Simulation summary

| Crystal | Space group | Theory | Formation energy [eV per atom] |
|---|---|---|---|
| Ca2N2S | #15 | r2SCAN meta-GGA | -1.29 |
| Nb4N4SO3 | #1 | DFT-LDA | -1.75 |